First-principles data

dissociative electron attachment to gas-phase GeH3(NiPr2) yielding GeH2(NiPr2)⁻ + H by PBE0-D3(BJ)//ωB97X-D3(BJ) (remark: not checked against measurements) => thermochemical threshold at 0 K 1.77 eV
the gas-phase dissociative ionization e⁻ + GaH2I → GaH2 + I⁺ + 2 e⁻ by r2SCAN-D4//ωB97X-D3(BJ) (remark: not checked against measurements) => thermochemical threshold at 0 K 13.66 eV
H⁻ formation from gaseous PHBr by electron-induced ion-pair dissociation, leaving PBr⁺ by r2SCAN-D4//ωB97X-D3(BJ) (remark: not checked against measurements) => thermochemical threshold at 0 K 11.40 eV
gas-phase ion-pair formation e⁻ + SnMe(OH) → SnMe⁺ + OH⁻ + e⁻ by PBE0-D3(BJ)//ωB97X-D3(BJ) (remark: not checked against measurements) => thermochemical threshold at 0 K 9.01 eV
gas-phase dissociative electron attachment e⁻ + dmamp → (CH3)2NCH2C(CH3)2⁻ + O, parent molecule: 1-dimethylamino-2-methyl-2-propoxyl radical by ωB97M-V//ωB97X-D3(BJ) (remark: not checked against measurements) => thermochemical threshold at 0 K 3.86 eV
gas-phase dissociative electron attachment e⁻ + Rh(hfac)(C2H4) → Rh(C2H4) + hfac⁻, hfac: hexafluoroacetylacetonato by r2SCAN-D4//ωB97X-D3(BJ) (remark: not checked against measurements) => thermochemical threshold at 0 K -0.05 eV
the gas-phase dissociative electron attachment e⁻ + c-Si5H10 → H9Si5⁻ (SMILES [SiH]1[SiH2][SiH2][SiH2][SiH2]1) + H, parent molecule: cyclopentasilane by r2SCAN-D4//ωB97X-D3(BJ) (remark: not checked against measurements) => thermochemical threshold at 0 K 1.15 eV
the gas-phase dissociative ionization e⁻ + SbCl2(OMe) → SbCl2⁺ + OCH3 + 2 e⁻ by CCSD(T)//ωB97X-D3(BJ) (remark: not checked against measurements) => thermochemical threshold at 0 K 11.50 eV
the gas-phase dissociative ionization e⁻ + Mn(O2CH) → Mn⁺ + O2CH + 2 e⁻ by PBE0-D3(BJ)//ωB97X-D3(BJ) (remark: not checked against measurements) => thermochemical threshold at 0 K 10.98 eV
gas-phase dissociative ionization e⁻ + PhOMe → C7H7O⁺ (SMILES [CH2]Oc1ccccc1) + H + 2 e⁻, parent molecule: anisole by CCSD(T)//ωB97X-D3(BJ) => thermochemical threshold at 0 K 11.02 eV
gas-phase dissociative ionization e⁻ + WCp(CO)(NO) → WCp(NO) + CO⁺ + 2 e⁻ by r2SCAN-D4//ωB97X-D3(BJ) (remark: not checked against measurements; the double hybrid and the other functionals disagree; a ground state's spin is unsure) => thermochemical threshold at 0 K 16.53 eV
MoCl5⁺ + NH2 + 2e⁻ channel in electron ionization of gas-phase MoCl5(NH2) by ωB97M-V//ωB97X-D3(BJ) (remark: not checked against measurements) => thermochemical threshold at 0 K 10.70 eV
gas-phase dissociative ionization e⁻ + Mn(allyl)2 → Mn(allyl) + allyl⁺ + 2 e⁻ by B2GP-PLYP-D3(BJ)//ωB97X-D3(BJ) (remark: not checked against measurements; a ground state's spin is unsure; spin-contaminated) => thermochemical threshold at 0 K 10.16 eV
gas-phase dissociative ionization e⁻ + Nb(OEt)4 → Nb(OEt)3 + OEt⁺ (rearranged) + 2 e⁻ by B2GP-PLYP-D3(BJ)//ωB97X-D3(BJ) (remark: not checked against measurements) => thermochemical threshold at 0 K 10.16 eV
O-atom loss on electron ionization of gaseous TiOCl (products: TiCl⁺ + O + 2 e⁻) by CCSD(T)//ωB97X-D3(BJ) (remark: not checked against measurements; some of this molecule's thresholds have a large triples correction) => thermochemical threshold at 0 K 14.22 eV
gas-phase ion-pair formation e⁻ + Hf(NMe2)2 → Hf(NMe2)⁺ + NMe2⁻ + e⁻ by r2SCAN-D4//ωB97X-D3(BJ) (remark: not checked against measurements) => thermochemical threshold at 0 K 9.17 eV